DD-PBE0 on HSE06 geometries predicts that a pair made of magnesium incorporated on the gallium sublattice and an interstitial fluorine atom in wurtzite GaN (charge -1, spin 1/2, about Cs symmetry, nucleus: Ga with 4 N at 1.94 to 1.95 Å, 4.15 Å from the atom with the most spin, mean of 2 alike) (remark: the isotropic part lacks core polarization) has an isotropic ⁶⁹Ga hyperfine coupling a of -2.67 MHz and an axial ⁶⁹Ga hyperfine coupling b (A∥ = a + 2b) of 1.75 MHz.

PBEsol on HSE06 geometries predicts that titanium incorporated on the gallium sublattice in beta-Ga2O3 (charge 0, spin 1/2, on the Ga site with 6 O at a mean 2.00 Å, about Cs symmetry, nucleus: Ga with 4 O at 1.82 to 1.86 Å, 3.32 Å from the atom with the most spin, mean of 2 alike) (remark: rough, as it's sensitive to the k-mesh; the isotropic part lacks core polarization) has an isotropic ⁶⁹Ga hyperfine coupling a of 14.0 MHz and an axial ⁶⁹Ga hyperfine coupling b (A∥ = a + 2b) of 0.92 MHz.

DFT-HSE06 predicts that O on As's site next to Se on As's site in zinc-blende GaAs (space group F-43m) (charge +1, spin 1/2, about Cs symmetry, nucleus: Ga with 4 As at 2.44 to 2.46 Å, 4.09 Å from the atom with the most spin, mean of 2 alike) (remark: this charge is never the stable one; the isotropic part lacks core polarization) has an isotropic ⁶⁹Ga hyperfine coupling a of 88.6 MHz and an axial ⁶⁹Ga hyperfine coupling b (A∥ = a + 2b) of 6.44 MHz.

DD-PBE0 on HSE06 geometries gives a pair made of nitrogen incorporated on the phosphorus sublattice and sulfur incorporated on the phosphorus sublattice in zincblende GaP (space group F-43m) (charge 0, spin 1/2, about Cs symmetry, nucleus: Ga with 1 N at 2.05 Å, 2 P at 2.43 to 2.44 Å and 1 S at 2.59 Å, with the most spin) (remark: this charge is never the stable one; the isotropic part lacks core polarization) an isotropic ⁶⁹Ga hyperfine coupling a of 1980 MHz and an axial ⁶⁹Ga hyperfine coupling b (A∥ = a + 2b) of 15.2 MHz.